Simulation summary

[r2SCAN] BaSrCdAs2 (space group Cmc21), -3% biaxial strain in the (001) plane: volume per atom = 29.8 Å³/atom